We ran r2SCAN on GaNbO4 (C2/m) and found that its lowest zone-centre optic mode frequency (negative when imaginary) is 110.8 1/cm.
We ran PBEsol on Sc<sub>2</sub>GeSe<sub>4</sub> (C2/m, monoclinic) (remark: doubtful) and found that its ε<sub>s</sub> is 45.1.